Simulation summary

| formula | space group | measured | theory | remark | result |
|---|---|---|---|---|---|
| GaRh₄GeAs₂(0 1 1) surface | Pm | - | DFT-r2SCAN | on the As side of (011), next to Rh | EFS(H₂ dissociation, adjacent fragments, r²SCAN) -0.30 eV |
| Ti₆Hf₂N₇ | Fm-3m | - | DFT-r2SCAN | - | density 7.60 g cm⁻³; formation energy ΔEcp relative to the most competing phases 39 meV per atom; cohesive energy (E_coh) 6.79 eV per atom; total density of states (TDOS) at EF 0.57 per eV per atom |
| TaVCo | Amm2 | - | DFT-r2SCAN | - | ΔEf -0.16 eV per atom |
| Bi₂Se₂S | Pnma | - | r2SCAN+rVV10 | - | average volume per atom 27.0 A^3/atom |
| MnVP | Pnma | - | r2SCAN+rVV10 | - | ΔEf -0.78 eV per atom |
| NbTiGdO₆ | P2₁/c | - | DFT-r2SCAN | - | ΔE for the lowest-energy site swap of two unlike atoms 0.16 eV |
| Cu₃KSe₂ | P-3m1 | - | DFT-r2SCAN | - | electronic dielectric permittivity εel (r2SCAN meta-GGA) 5.67 |
| Cm3TaO7 | Ama2 | - | DFT-r2SCAN | - | average volume per atom 14.4 A^3/atom |
| Ir₃TbB₂ | P6/mmm | - | DFT-r2SCAN | - | shear elastic modulus 135 GPa; Young modulus 346 GPa |
| stannite Cu2CdGeSe4 | I-42m | band gap = 1.29 eV (stannite, 300 K, indirect) | DFT-HSE06 | - | computed band gap 0.88 eV |
| Al₂Ga₃Sc(0 0 1) surface | P-4m2 | - | DFT-r2SCAN | - | E_vac − EF 4.19 eV |
| Au₂Ni₉O₁₃ | Pm | - | DFT-r2SCAN | - | ΔEf -0.99 eV per atom |